clean monoclinic HfO2(001) slab, O atom (in CHO2; bonded to C, and to Hf of the surface; one of 2 alike) of reacted HCOOH (split into CHO2 (on Hf) and H (on O)), coverage 0.95 per nm²; r2SCAN on r2SCAN+rVV10 geometries (remark: the surface is metastable, as it has a lower form; other products may be lower); Bader charge on O in the ground state -1.25 e; atoms-in-molecules (AIM) charge on O with the core vacancy present and its charge counted -0.73 e; Bader electrons gained by the adsorbate upon core-hole creation (overestimates the charge transfer) 0.27; range of initial-state O 1s core-level shifts among like atoms (max − min) 0.22 eV
hydroxyl-terminated wurtzite ZnO(0001) with bridging OH at a surface density of 5.6 nm⁻², O atom (in C2H6InO; bonded to H and In, and to Zn of the surface) of the adsorbed product of the step O-InEt2* + H2O → O-InEt(OH)* + C2H6 (earlier: InEt3 binds at O-H and loses Et as C2H6), coverage 0.92 per nm²; r2SCAN on r2SCAN+rVV10 geometries (remark: the slab has an unscreened polarization field; the product may have lower forms); Bader charge on O in the ground state -1.29 e; atoms-in-molecules (AIM) charge on O with the core vacancy present and its charge counted -0.84 e; Bader electrons gained by the adsorbate upon core-hole creation (overestimates the charge transfer) 0.25
monoclinic ZrO2 (space group P21/c), Au on Zr's site, charge -3, atom: O with 3 Zr at 2.05 to 2.16 Å, 2.4 Å from the defect; r2SCAN; ground-state Bader charge of O -1.31 e; shift in the QTAIM atomic charge of O from its value in the defect-free crystal 0.05 e
hydroxylated (1-102)-oriented α-Al2O3 slab with 4.1 singly coordinated and 4.1 bridging OH groups per nm², O atom (bonded to H and C, and to Al of the surface; accepting an H bond from O, donating an H bond to O) of intact adsorbed EtOH, coverage 0.82 per nm²; r2SCAN on r2SCAN+rVV10 geometries; Bader charge on O in the ground state -1.33 e; atoms-in-molecules (AIM) charge on O with the core vacancy present and its charge counted -0.80 e; Bader electrons gained by the adsorbate upon core-hole creation (overestimates the charge transfer) 0.17
α-cristobalite-type SiO2(101) with a surface NH2 concentration of 4.9 × 10¹⁸ m⁻², O atom (in O2; bonded to O, and to Si of the surface) of reacted O3 (split into H2NO (with NH2 from the slab, with no bond to the surface) and O2 (on Si)), coverage 0.61 per nm²; r2SCAN on r2SCAN+rVV10 geometries (remark: one of several forms of this termination; the surface is metastable, as it has a lower form; other products may be lower); Bader charge on O in the ground state -0.83 e; atoms-in-molecules (AIM) charge on O with the core vacancy present and its charge counted -0.48 e; Bader electrons gained by the adsorbate upon core-hole creation (overestimates the charge transfer) 0.38
hexagonal La2O3 (space group P-3m1), Hf on La's site next to Hf on La's site, charge +2, on the O site with 4 La at 2.37 to 2.45 Å; r2SCAN; ⟨q_Bader⟩ over 2 O atoms at 1.4 Å from the defect centre -1.41 e; ⟨q_Bader⟩ over 2 O atoms at 2.5 Å from the defect centre -1.36 e; ⟨q_Bader⟩ over 2 O atoms at 2.8 Å from the defect centre -1.41 e; ⟨q_Bader⟩ over 4 O atoms at 3.4 Å from the defect centre -1.38 e; ⟨q_Bader⟩ over 2 O atoms at 5.2 Å from the defect centre -1.35 e; ⟨q_Bader⟩ over 2 La atoms at 5.6 Å from the defect centre 2.10 e
HfSiO4 (space group I41/amd), N on O's site next to Si on Hf's site, charge -1, atom: O with 2 Si at 1.64 to 1.74 Å and 1 Hf at 2.17 Å, 1.7 Å from the defect; r2SCAN; ground-state Bader charge of O -1.59 e; shift in the QTAIM atomic charge of O from its value in the defect-free crystal -0.11 e
Si(100)-2×1 surface saturated with H–Si–Si–OH dimers, all oriented the same way within a row, O atom (in a molecule with no bond to the surface; bonded to H and O; accepting an H bond from O, donating an H bond to O; one of 2 alike) of intact adsorbed H2O2, coverage 0.85 per nm²; r2SCAN on r2SCAN+rVV10 geometries (remark: the surface is metastable, as it has a lower form; at best metastable, as a reacted form is lower); Bader charge on O in the ground state -0.69 e; range of initial-state O 1s core-level shifts among like atoms (max − min) 0.15 eV
clean TiN(100), O atom (in C4H10O3P; bonded to H and P) of reacted BuPO3H2 (split into C4H10O3P (on Ti) and H (on Ti)), coverage 0.56 per nm²; r2SCAN on r2SCAN+rVV10 geometries (remark: other products may be lower; the hole is probably overscreened in this small cell); atoms-in-molecules (AIM) charge on O with the core vacancy present and its charge counted -0.86 e; Bader electrons gained by the adsorbate upon core-hole creation (overestimates the charge transfer) 0.38
monoclinic Ga2O3, Ca-Hf pair (CaGa–HfGa), charge 0, on the Ga site with 6 O at 1.94 to 2.07 Å, atom: O with 2 Ga at 1.86 to 2.02 Å, 1 Hf at 2.09 Å and 1 Ca at 2.35 Å, 2.1 Å from the defect; r2SCAN; ground-state Bader charge of O -1.34 e; shift in the QTAIM atomic charge of O from its value in the defect-free crystal -0.03 e
fluorinated anatase TiO2(101), with 5.2 terminal F and 5.2 bridging F per nm², surface O atom (bonded to 2 Ti; 3.5 Å below the adsorbate-free surface's top heavy atom) beside intact adsorbed acetylacetone (enol), coverage 0.86 per nm²; r2SCAN on r2SCAN+rVV10 geometries (remark: a bond of the surface opens); Bader charge on O in the ground state -1.05 e; atoms-in-molecules (AIM) charge on O with the core vacancy present and its charge counted -0.69 e
ordered Hf0.5Zr0.5O2 (space group Pc, monoclinic), Al-La pair (AlHf–LaHf), polar orthorhombic phase, Hf and Zr in alternate (001) planes, charge -2; r2SCAN; Bader partial charge q on one oxygen atom lying 1.2 Å from the defect center -1.43 e; Bader partial charge q on one oxygen atom lying 1.8 Å from the defect center -1.45 e; Bader partial charge q on one oxygen atom lying 2.3 Å from the defect center -1.44 e; Bader partial charge q on one oxygen atom lying 2.7 Å from the defect center -1.33 e; Bader partial charge q on one oxygen atom lying 2.8 Å from the defect center -1.31 e; ⟨q_Bader⟩ over 2 O atoms at 2.9 Å from the defect centre -1.36 e
cubic Y2O3 (space group Ia-3, cubic), Zr-O pair (Zr(Y)–O(i)), charge -1, on the Y site with 6 O at 2.25 to 2.33 Å, atom: O with 1 Zr at 2.06 Å, 3 Y at 2.26 to 2.29 Å and 4 O at 2.51 to 2.65 Å, part of the defect; r2SCAN; ground-state Bader charge of O -1.36 e; shift in the QTAIM atomic charge of O from its value in the defect-free crystal 0.11 e
an extra O atom in amorphous Ru80P20, in one cell, at the most stable site, with nearby atoms Ru 1.99, Ru 2.02, Ru 2.03, Ru 2.08 Å away; r2SCAN (remark: a learned potential made the glass); Bader charge on O -0.97 e; partial atomic volume Ω_O (rough estimate) 7.2 Å³; maximum atomic displacement in the host (occurring for Ru) 0.53 Å
clean bixbyite In2O3(111) surface, surface O atom (bonded to O and 2 In; 0.2 Å below the adsorbate-free surface's top heavy atom) beside reacted F2 (split into 2 × F (on In)), coverage 0.56 per nm²; r2SCAN on r2SCAN+rVV10 geometries (remark: other products may be lower; less sure, as electrons probably drifted into a level that the hole pulls down); atoms-in-molecules (AIM) charge on O with the core vacancy present and its charge counted -0.39 e
zircon (ZrSiO4), La-P pair (LaZr–PSi), charge -2; r2SCAN; ⟨q_Bader⟩ over 2 O atoms at 3.1 Å from the defect centre -1.50 e; Bader partial charge q on one silicon atom lying 3.1 Å from the defect center 3.13 e; Bader partial charge q on one oxygen atom lying 3.2 Å from the defect center -1.50 e; Bader partial charge q on one oxygen atom lying 3.7 Å from the defect center -1.50 e; Bader partial charge q on one zirconium atom lying 3.7 Å from the defect center 2.73 e; Bader partial charge q on one oxygen atom lying 3.9 Å from the defect center -1.46 e
an extra O atom in amorphous Zr41Si11N48, in one cell, at the most stable site, with nearby atoms Zr 2.13, Zr 2.16, Zr 2.18, Zr 2.24 Å away; r2SCAN (remark: a most stable site has a host atom moved to another place, and a lower one may have been missed; a learned potential made the glass); Bader charge on O -1.37 e; partial atomic volume Ω_O (rough estimate) 1.6 Å³; maximum atomic displacement in the host (occurring for N) 2.67 Å
clean (111) surface of iridium, O atom (in C3NiO3; bonded to C; O-C 1.14 Å) of the adsorbed product of the step Ni(CO)4 → Ni(CO)3* + CO*, coverage 0.98 per nm²; r2SCAN on r2SCAN+rVV10 geometries (remark: the product may have lower forms); Bader charge on O in the ground state -1.10 e
MgO (space group Fm-3m), vanadium (V, which isn't a vacancy) on Mg's site, charge +3, atom: O with 1 V at 1.90 Å and 5 Mg at 2.16 to 2.40 Å, 1.9 Å from the defect; r2SCAN; ground-state Bader charge of O -1.41 e; shift in the QTAIM atomic charge of O from its value in the defect-free crystal 0.26 e
β-Si3N4 (space group P63/m), Hf on Si's site next to O on N's site, charge +1, on the N site with 3 Si at 1.73 Å, atom: O with 2 Si at 1.72 to 1.73 Å and 1 Hf at 2.04 Å, part of the defect; r2SCAN; ground-state Bader charge of O -1.59 e